PET-MAD-S 1.6 (machine-learned potential) gives Sn2Ge8Se3S3Te4 (Amm2) (remark: doubtful: the cell and its end members may not have kept one structure) an alloy formation enthalpy from the I4mm parent compounds SnGe4Se3Te2 and SnGe4S3Te2 of 3.151 meV per atom.